According to DD-RSH-CAM with spin-orbit coupling, chalcopyrite copper aluminum ditelluride has a calculated smallest vertical gap relative to the band gap Eg, both from DD-RSH-CAM of 0.04 eV.
According to DD-RSH-CAM with spin-orbit coupling, trigonal Li₃Ag₂Sc₃In₂O₁₀ (P3̄m1, trigonal) has a calculated smallest vertical gap relative to the band gap Eg, both from DD-RSH-CAM of 0.77 eV.
According to DD-RSH-CAM with spin-orbit coupling, hexagonal rubidium fluoride (P6₃/mmc, hexagonal) has a calculated smallest vertical gap relative to the band gap Eg, both from DD-RSH-CAM of 0.00 eV.
According to DD-RSH-CAM with spin-orbit coupling, tetragonal CuBeGePN₄ (I4̄, tetragonal) has a calculated smallest vertical gap relative to the band gap Eg, both from DD-RSH-CAM of 0.87 eV.
At the DD-RSH-CAM with spin-orbit coupling level, InAlSb2 (P-4m2) shows a calculated smallest vertical gap relative to the band gap Eg, both from DD-RSH-CAM of 0.00 eV.
At the DD-RSH-CAM with spin-orbit coupling level, LiCa2YMg2S6 (C2/m) shows a calculated smallest vertical gap relative to the band gap Eg, both from DD-RSH-CAM of 0.62 eV.
At the DD-RSH-CAM level, triclinic magnesium pyrosulfate (P1, triclinic) shows a calculated smallest vertical gap relative to the band gap Eg, both from DD-RSH-CAM of 0.00 eV.
At the DD-RSH-CAM with spin-orbit coupling level, orthorhombic BaV₂O₅(SeO₃) (Pnma, orthorhombic) shows a calculated smallest vertical gap relative to the band gap Eg, both from DD-RSH-CAM of 0.07 eV.
At the DD-RSH-CAM level, hexagonal aluminum phosphide (P6₃, hexagonal) shows a calculated smallest vertical gap relative to the band gap Eg, both from DD-RSH-CAM of 0.28 eV.
At the DD-RSH-CAM with spin-orbit coupling level, GeSiB5 (Cm) shows a calculated smallest vertical gap relative to the band gap Eg, both from DD-RSH-CAM of 0.59 eV.
According to DD-RSH-CAM with spin-orbit coupling, NaLaTi2O6 (C2/m) has a calculated smallest vertical gap relative to the band gap Eg, both from DD-RSH-CAM of 0.04 eV.
At the DD-RSH-CAM with spin-orbit coupling level, NiAs-type magnesium selenide (P6₃/mmc, hexagonal) shows a calculated smallest vertical gap relative to the band gap Eg, both from DD-RSH-CAM of 0.16 eV.
At the DD-RSH-CAM level, rhombohedral Be₃B₁₃N₁₅ (R3m, rhombohedral) shows a calculated smallest vertical gap relative to the band gap Eg, both from DD-RSH-CAM of 0.02 eV.
According to DD-RSH-CAM with spin-orbit coupling, LiAlTe2 (I-42d) has a calculated smallest vertical gap relative to the band gap Eg, both from DD-RSH-CAM of 0.00 eV.
At the DD-RSH-CAM level, triclinic CaSi₂B₂O₈ (P1̄, triclinic) shows a calculated smallest vertical gap relative to the band gap Eg, both from DD-RSH-CAM of 0.39 eV.